Computed values

compound; symmetry; theory; result
LaMgIn2; Fm-3m; r2SCAN; "unscreened plasma energy of free electrons 5.67 eV; lowest plasmon 11.49 eV; plasmonic quality −ε1/ε2 at 633 nm 0.60; sunlight absorbed by an opaque piece 31 %; daylight through a 10 nm film 26 %; mean interband ε2 from 800 to 2500 nm 36"
Sc3CuSi3; C2/m, No. 12; r2SCAN; "elastic constant (C11) 216 GPa; elastic constant (C12) 67.4 GPa; elastic constant (C13) 49.8 GPa; elastic constant (C22) 201 GPa; elastic constant (C23) 70.3 GPa; elastic constant (C33) 219 GPa"
Mg6CrVO8; P4/mmm, No. 123; r2SCAN+U; "colour CIELAB (L*) 31; colour CIELAB (a*) -2; colour CIELAB (b*) -5; colour CIELAB (C*) 5"
ZrNi6In; P4/mmm; r2SCAN; "resistivity times mean free path along worst axis 22.8 ×10⁻¹⁶ Ω m²; spin polarisation of current 8 %"
Ba2SrPt2; P4/mbm, No. 127; r2SCAN; "interband ε2 (3 eV) 10; interband ε2 (5 eV) 5.6"
Ba4MgSn3O12; Im-3m, No. 229; r2SCAN; net spin moment (with spin-orbit coupling) 2.00 μB per formula unit
SbTeCl; P3m1; r2SCAN+rVV10; "mean Bader basin volume (Sb) 24.1 Å³; mean Bader basin volume (Te) 38.8 Å³; mean Bader basin volume (Cl) 30.5 Å³"
Sr2PaNpO8; P2/m; r2SCAN; "calculated least direct gap 1.25 eV; calculated band gap with spin-orbit coupling 1.09 eV"
SrAg2BSe4; I222, No. 23; r2SCAN; "elastic constant (C11) 85.4 GPa; elastic constant (C12) 48.1 GPa; elastic constant (C13) 36.9 GPa; elastic constant (C22) 128 GPa; elastic constant (C23) 38.3 GPa; elastic constant (C33) 66.0 GPa"
KIn2PuI6; R3, No. 146; r2SCAN+U; "nearest neighbours (Pu–I) 3.11 Å; nearest neighbours (In–I) 3.44 Å; nearest neighbours (K–I) 3.47 Å"
NbV2In; P4/mmm, No. 123; r2SCAN; bulk modulus 113 GPa
ThTl3; Pm-3m, No. 221; r2SCAN; "colour CIELAB (L*) 86; colour CIELAB (a*) -3; colour CIELAB (b*) 12; colour CIELAB (C*) 12"
Zr12CuAl3; P4/mmm, No. 123; r2SCAN; "unscreened plasma energy of free electrons 3.06 eV; lowest plasmon 16.18 eV; plasmonic quality −ε1/ε2 at 633 nm 0.20; sunlight absorbed by an opaque piece 37 %; daylight through a 10 nm film 21 %; width of hyperbolic range 0.00 eV"
RbIn2TiI6; P1, No. 1; r2SCAN+U+rVV10 shifted to the HSE06 gap; "calculated onset above band gap 0.04 eV; onset of direct absorption at 10 per μm 1.92 eV; direct absorption at 589 nm 8.4 per μm; efficiency of an ideal solar cell 0.5 μm thick by direct absorption 27.6 %"
V4MoFe; P4/mmm; r2SCAN; "wavelength (dip in reflectance) 430 nm; reflectance (dip in reflectance) 55 %"
Pr5Ru3Al2; I213; r2SCAN; states at the Fermi level 0.61 per eV per atom